Calculated properties

formula  system  theory  remark  result
pristine Mo(110)  reaction Ru(cymene)(chd) → Ru(cymene)* + chd* (Ru(cymene)(chd) = (1,3-cyclohexadiene)(p-cymene)ruthenium), A = 1.12 nm² per cell  rev-vdW-DF2//r2SCAN+rVV10  r2SCAN+rVV10 missed its lab check on barriers; a higher saddle may lie on the way; crowded by its periodic images  TS energy relative to separated reactants -2.89 eV
bare W(110)  reaction Hf(NMe2)4 → Hf(NMe2)3* + NMe2* (Hf(NMe2)4 = tetrakis(dimethylamido)hafnium) at a full inhibitor layer of butylsilane (bound by SiH3(nBu) → SiC4H11* + ½ H2; 4.7 per nm²), 1.48 nm² cell  rev-vdW-DF2//r2SCAN+rVV10  not checked against measurements; from a constrained structure, not a true saddle  TS energy relative to separated reactants 5.57 eV; barrier height measured from the adsorbed state 6.11 eV; inhibitor-induced shift in transition-state energy (inhibited minus uninhibited surface, each at its best site) 8.57 eV
amorphous HfO2 surface bearing 6.7 OH groups per nm²  reaction [C8H17S]* + HfCp(NMe2)3 → NMe2* + [C8H17S]Hf(C5H5)(NMe2)2 (HfCp(NMe2)3 = (cyclopentadienyl)tris(dimethylamido)hafnium) at a full inhibitor layer of 1-octanethiol (bound by OctSH + OH* → C8H17S* + H2O; 4.2 per nm²), less one molecule per cell,, A = 1.19 nm² per cell  optB88-vdW//r2SCAN+rVV10  not checked against measurements; from a constrained structure, not a true saddle; one patch of a glass that a learned potential made  TS energy relative to separated reactants 0.07 eV; barrier height measured from the adsorbed state 1.28 eV
pristine Cu(111)  reaction SiH3(NSi2H6) → SiH3* + NSi2H6* at a full inhibitor layer of aniline (bound by aniline → C6H6N* + ½ H2; 5.4 per nm²), less one molecule per cell,, A = 1.48 nm² per cell  rev-vdW-DF2//r2SCAN+rVV10  not checked against measurements; the inhibitors move aside, over an unknown barrier  TS energy relative to separated reactants 0.90 eV; barrier height measured from the adsorbed state 1.23 eV; inhibitor-induced shift in transition-state energy (inhibited minus uninhibited surface, each at its best site) 0.65 eV
amorphous SiO2 with 4.1 OH per nm²  reaction O-[C3H9Si]* + LaCp3 → O-La(C5H5)2* + [C3H9Si]C5H5 (LaCp3 = tris(cyclopentadienyl)lanthanum) at a full inhibitor layer of (dimethylamino)trimethylsilane (bound by SiMe3(NMe2) + H* → SiC3H9* + C2H7N; 2.8 per nm²), 1.45 nm² cell  HSE06-D3(BJ)//r2SCAN+rVV10  not checked against measurements; a higher saddle may lie on the way; from a constrained structure, not a true saddle; one patch of a glass that a learned potential made; the slab has a lower form; the true top may be higher  TS energy relative to separated reactants 1.70 eV
bare TiN(100)  reaction Mo(cht)(CO)3 → C10H7MoO3* + H* (by C-H scission, on the surface's metal atoms; Mo(cht)(CO)3 = tricarbonyl(cycloheptatriene)molybdenum) at a full inhibitor layer of pyridine (bound by pyridine → C5H4N* + ½ H2; 4.5 per nm²), less one molecule per cell,, 1.78 nm² cell  optB88-vdW//r2SCAN+rVV10  not checked against measurements  TS energy relative to separated reactants 1.60 eV; inhibitor-induced shift in transition-state energy (inhibited minus uninhibited surface, each at its best site) 2.06 eV
amorphous WO3 with 4.1 OH per nm² (a model of tungsten's native oxide)  reaction [C4H9O3P]H* + HfCl4 → [C4H9O3P]HfCl3* + HCl at a full inhibitor layer of butylphosphonic acid (bound by BuPO3H2 + OH* → PC4H10O3* + H2O; 1.4 per nm²), 1.46 nm² cell  ωB97M-V//r2SCAN+rVV10  not checked against measurements; an unconfirmed saddle; one patch of a glass that a learned potential made  TS energy relative to separated reactants -0.67 eV; barrier height measured from the adsorbed state 0.58 eV
pristine Ru(0001)  reaction [C4H9S]* + Ru(acac)2(CO)2 → [C4H9S]Ru(acac)2(CO)* + CO (Ru(acac)2(CO)2 = bis(acetylacetonato)dicarbonylruthenium) at a full inhibitor layer of butanethiol (bound by BuSH → C4H9S* + ½ H2; 5.7 per nm²), less one molecule per cell,, A = 1.57 nm² per cell  optB88-vdW//r2SCAN+rVV10  not checked against measurements; from a constrained structure, not a true saddle  TS energy relative to separated reactants 3.76 eV; barrier height measured from the adsorbed state 4.83 eV
(0001) surface of wurtzite CoO bearing 5.7 bridging OH groups per square nanometre, representing cobalt native oxide  reaction Ru(EtCp)2 → C14H17Ru* + H* (by C-H scission, and then H2O leaves to the gas; Ru(EtCp)2 = bis(ethylcyclopentadienyl)ruthenium) at a full inhibitor layer of (dimethylamino)trimethylsilane (bound by SiMe3(NMe2) + H* → SiC3H9* + C2H7N; 2.8 per nm²), less one molecule per cell,, A = 1.40 nm² per cell  rev-vdW-DF2//r2SCAN+rVV10  not checked against measurements; this method nearly closes the oxide's gap  TS energy relative to separated reactants 0.05 eV; barrier height measured from the adsorbed state 0.88 eV; inhibitor-induced shift in transition-state energy (inhibited minus uninhibited surface, each at its best site) -0.16 eV; reaction energy from the separated reactants to the adsorbed products -0.12 eV; reaction energy between isolated reactants and isolated products 0.36 eV
amorphous Al2O3 surface bearing 7.2 OH groups per nm²  reaction [C6H6N]* + GaCl3 → Cl* + [C6H6N]GaCl2 at a full inhibitor layer of aniline (bound by aniline + OH* → C6H6N* + H2O; 4.5 per nm²), less one molecule per cell,, A = 1.11 nm² per cell  optB88-vdW//r2SCAN+rVV10  not checked against measurements; from a constrained structure, not a true saddle; one patch of a glass that a learned potential made; the slab has a lower form  TS energy relative to separated reactants -0.35 eV; barrier height measured from the adsorbed state 0.91 eV
clean C54-TiSi2(001) surface  reaction Ru(acac)3 → C15H20O6Ru* + H* (by C-H scission; Ru(acac)3 = tris(acetylacetonato)ruthenium), A = 1.57 nm² per cell  RPBE//r2SCAN+rVV10  r2SCAN+rVV10 missed its lab check on barriers; crowded by its periodic images; other bonds change too; the slab has a lower form  TS energy relative to separated reactants -1.76 eV
a-MoO3 with 4.1 OH/nm² (Mo native oxide model)  reaction O-H* + Hf(NMe2)4 → O-Hf(NMe2)3* + HNMe2 (Hf(NMe2)4 = tetrakis(dimethylamido)hafnium) at a full inhibitor layer of bis(dimethylamino)dimethylsilane (bound by SiMe2(NMe2)2 + H* → SiC4H12N* + C2H7N; 2.0 per nm²), less one molecule per cell,, A = 1.46 nm² per cell  r2SCAN+rVV10  not checked against measurements; from a constrained structure, not a true saddle; its electronic state is in doubt; one patch of a glass that a learned potential made  TS energy relative to separated reactants -1.84 eV; barrier height measured from the adsorbed state 0.27 eV
pristine Pt(111)  reaction [C4H7O]* + Ru(tmm)(CO)3 → [C4H7O]Ru(tmm)(CO)2* + CO (Ru(tmm)(CO)3 = tricarbonyl(trimethylenemethane)ruthenium) at a full inhibitor layer of butanal (bound by butanal → C4H7O* + ½ H2; 5.4 per nm²), A = 1.67 nm² per cell  optB88-vdW//r2SCAN+rVV10  not checked against measurements; from a constrained structure, not a true saddle; the reference layer relaxed to a lower form  TS energy relative to separated reactants 3.87 eV; barrier height measured from the adsorbed state 4.40 eV
(0001) surface of β-Si3N4 with 6.0 OH and 6.0 NH groups per square nanometre  reaction O-H* + MoCl5 → O-MoCl4* + HCl at a full inhibitor layer of bis(dimethylamino)dimethylsilane (bound by SiMe2(NMe2)2 + H* → SiC4H12N* + C2H7N; 2.0 per nm²), A = 1.50 nm² per cell  optB88-vdW//r2SCAN+rVV10  not checked against measurements; the slab has a lower form  TS energy relative to separated reactants 1.66 eV; barrier height measured from the adsorbed state 2.44 eV; inhibitor-induced shift in transition-state energy (inhibited minus uninhibited surface, each at its best site) 1.68 eV; reaction energy between isolated reactants and isolated products 1.14 eV
hydroxylated monoclinic ZrO2 (-111) surface with a bridging OH density of 4.5 nm⁻²  reaction O-H* + Zr(NMe2)4 → O-Zr(NMe2)3* + HNMe2 (Zr(NMe2)4 = tetrakis(dimethylamido)zirconium) at a full inhibitor layer of butanethiol (bound by BuSH + OH* → C4H9S* + H2O; 3.0 per nm²), less one molecule per cell,, A = 1.33 nm² per cell  optB88-vdW//r2SCAN+rVV10  not checked against measurements; an unconfirmed saddle; other bonds change too  TS energy relative to separated reactants -1.27 eV; barrier height measured from the adsorbed state 0.35 eV; inhibitor-induced shift in transition-state energy (inhibited minus uninhibited surface, each at its best site) 1.07 eV